DFT-r2SCAN gives Cs2AlHF4 (P4/mmm, tetragonal) an average volume per atom of 20.7 A^3/atom. DFT-r2SCAN predicts that the (11-20) surface of Cu3RuO6 (R-3) has a γ_surf of 0.85 J m⁻². RPBE predicts that the (001) surface plane of TlBi (P21/m, monoclinic) has a work function Φ of 3.46 eV. r²SCAN+rVV10 gives La3InTe6 (Pnnm, orthorhombic) an average volume per atom of 33.1 A^3/atom. r²SCAN+rVV10 predicts that BiInTe2 (R-3m, rhombohedral) has a mass density of 7.33 g/cc, an E_hull (compound itself excluded from the hull) of 44 meV per atom, a crystal binding energy relative to isolated atoms of 2.84 eV/atom and a density of states at the Fermi level of 0.03 per eV per atom. DFT-r2SCAN gives La as a dilute alloying solute in ScZr3N (Pm-3m, cubic) an enthalpy of solution of La of 0.87 eV, a solution energy of La at the solubility limit of 0.87 eV and a La-induced volume change per dopant atom of 10.3 Å3. DFT-r2SCAN predicts that Rb24Pb7SnF48 (P-1, triclinic) has an E_f of -2.75 eV/atom. r²SCAN+U gives M'-LuTaO4 a modulus of elasticity in shear of 70 GPa and a modulus of elasticity of 179 GPa.